DFT results

proton dissociation step [Pd(NH3)3(H2O)]^2+ <=> [Pd(NH3)3(OH)]^+ + H^+ in water / DLPNO-CCSD(T)/CBS//B3LYP-D4 plus ωB97M-V/SMD solvation with no outer waters and a literature proton hydration energy (remark: the same calculation in ωB97M-V/SMD missed its lab check; the method's mean absolute error on like measurements is 4.4 log units) / acid dissociation exponent at 25 °C 5.3
Si0.5Ge0.5(100)-(2×1) slab with every dimer atom bonded to a single H, etch step H(g) → H (on the site's own Si), with the surface's Ge-Si parted (the first reaction of H• near the Si-Ge dimer bond of (*Ge)(*GeH)(*Si)SiH), initial Si site coordination: 1 H at 1.49 Å + 1 Si at 2.36 Å + 2 Ge at 2.40/2.45 Å, A_cell = 1.22 nm² / r2SCAN+rVV10 (remark: this method missed its lab check on barriers; another bond may react more easily; no saddle was found; one random arrangement of the alloy; semilocal DFT tends to lower or remove radicals' barriers) / activation energy from the initial state 0.00 eV
gas-phase dissociative ionization e⁻ + SnEt3Cl → SnEt3⁺ + Cl + 2 e⁻ / ωB97M-V//ωB97X-D3(BJ) (remark: not checked against measurements) / reaction threshold energy from thermochemistry at 0 K 10.42 eV
Zr (P6_3/mmc), 1/3[-1-123](11-22) slip / RPBE on r2SCAN geometries (remark: not checked against measurements) / γ_us (normal and lateral relaxation) 705 mJ/m²
one K atom on free-standing monolayer 1H-WSe2 with one Se vacancy in the upper face / rev-vdW-DF2 on r2SCAN+rVV10 geometries (remark: the same calculation in r2SCAN+rVV10 missed its lab check) / E_ads at the most favorable site, referenced to the isolated atom, positive for binding 2.07 eV / transition-state energy for penetration relative to the free atom 6.21 eV / energy at the most stable site relative to an adatom on the pristine sheet -1.18 eV / energy of the penetration transition state referenced to the adatom on the pristine sheet 7.10 eV
dissociative ionization of gas-phase WF2Cl by electron impact to give WFCl⁺ + F + 2e⁻ / PBE0-D3(BJ)//ωB97X-D3(BJ) (remark: not checked against measurements) / reaction threshold energy from thermochemistry at 0 K 13.72 eV
amorphous multicomponent oxide with In, Ga and Zn cations in a mole ratio of 4:2:3, In atom (bonded to 6 O; 2.58 Å from the defect) at interstitial H (charge +1; as a hydroxyl; nearest metals Zn at 2.3 Å, In at 2.6 Å, In at 2.6 Å, Zn at 2.6 Å and In at 3.0 Å) / r²SCAN (remark: not checked against measurements; a learned potential made the glass; the structure isn't a minimum in HSE06; includes a lasting rearrangement of the glass; without the cell's charged background, about 0.2 eV higher per unit of positive charge; with the core hole its sign may differ) / initial-state In 1s core-level shift (CLS) from the mean In binding energy in the defect-free film 0.20 eV / In 1s binding energy shift without final-state effects, relative to the same atom in the absence of the defect 0.11 eV
clean Cu(111) surface, Br atom (bonded to Hf, and to Cu of the surface; one of 2 alike) of intact adsorbed HfBr4, surface coverage 1.14 nm⁻² / PBEsol ΔSCF on r2SCAN+rVV10 geometries (remark: its lab check passed, but had no case like this) / Fermi-referenced Br 3d5/2 XPS binding energy calibrated to a single measured peak 69.01 eV
ReLu2C2 (Pnma), r2SCAN-optimized geometry with lattice parameters b < a < c / r2SCAN + Boltzmann transport with a constant mean free path (remark: this method missed its lab check) / Hall carrier density at 295 K from the absolute value of the average Hall coefficient 1.71 ×10²² cm⁻³ / μ_H(295 K) per nm of mean free path 1.48 cm²/(V s)
β-Si3N4(0001) (NH2: 6.0 nm⁻², NH: 6.0 nm⁻²), etch step (*N)2(*NH)SiF + HF(g) → (*N)2SiF2···*NH2 (HF adding across the Si-N back bond (to *NH); biaxially strained by +4%), simulation box with 1.62 nm² in-plane area / HSE06-D3(BJ)//r2SCAN+rVV10 (remark: not checked against measurements) / reactant adsorption energy (negative if bound) -0.66 eV / ΔE (separated reactants → product) 0.19 eV / ΔE_rxn (separated reactants → product, best site found) 0.07 eV
amorphous gallium zinc oxide (2:1 Ga:Zn) with one O replaced by N, at the position of a host O atom formerly bound to Ga (1.86 Å), Ga (1.92 Å) and Ga (2.02 Å) / HSE06 (remark: a learned potential made the glass; not checked against measurements, and a related check on crystals missed; a single hole may be bound too weakly; one site in one model; includes a lasting rearrangement of the glass) / E_c − ε(0/+) 1.57 eV / ε(0/+) − E_v 1.17 eV
bare RuAl(110), C atom (bonded to O and Co, and to 2 Ru and Al of the surface; one of 3 alike) of intact adsorbed dicobalt hexacarbonyl tert-butylacetylene, coverage 1.00 per nm² / RPBE ΔSCF on r2SCAN+rVV10 geometries (remark: not checked against measurements; at best metastable, as a reacted form is lower) / core-level C 1s binding-energy shift (relative to C bonded to O and Co in gaseous CCTBA, after adding the adsorbate-free surface's work function) -2.94 eV
a free-standing (100) film of 4 cation layers cut from cubic (Fm-3m) ZrO2, bare / one-shot HSE06 on r2SCAN+rVV10 orbitals and geometries (remark: not checked against measurements; the film left that phase as it relaxed, and what it became depends on the search) / surface excess energy per unit area relative to the parent crystal, averaged over both sides 1.062 J m-2 / energy difference E − E_m (m: bulk monoclinic P21/c phase) 602.0 meV per cation
gaseous VI⁺, quartet, cation of: vanadium monoiodide / ωB97X-D3(BJ) / r(V-I) 2.434 Å
gas-phase reaction BMe2Br → BMe2 + Br / r2SCAN-D4//PBE0-D3(BJ) (remark: not checked against measurements) / BDE at 298 K 431.5 kJ mol⁻¹
gas-phase dissociative ionization e⁻ + HfCl(OEt) → Hf(OEt) + Cl⁺ + 2 e⁻ / CCSD(T)//ωB97X-D3(BJ) (remark: not checked against measurements; the spin-orbit correction may lower a closed shell slightly too much) / reaction threshold energy from thermochemistry at 0 K 18.14 eV